{"compound": "TiN", "space_group": "No. 216", "method": "DFT-PBEsol", "polycrystalline P-wave velocity [km s⁻¹]": 8.688, "transverse sound velocity vt of the polycrystalline aggregate [km s⁻¹]": 4.409, "Debye temperature from elastic wave velocities [K]": 646.3, "measured": "TiN (Fm-3m): longitudinal speed of sound 9.4 km/s (Brillouin scattering), transverse speed of sound 5.72 km/s (Brillouin scattering), Debye temperature 650 K"}
{"compound": "AlB2P2Sb", "space_group": "No. 156", "method": "DFT-HSE06", "transverse sound velocity vt of the polycrystalline aggregate [km s⁻¹]": 4.618, "Debye temperature from elastic wave velocities [K]": 594.6}